DFT results

r2SCAN+D3(BJ) predicts that PoBiBr (P3m1) (+2% uniaxial strain along [11-20]) has an average volume per atom of 36.1 Å3/atom. DFT (r2SCAN) predicts that AlCoFe2C (P4/mmm) (remark: doubtful) has an average volume per atom of 10.8 Å3/atom.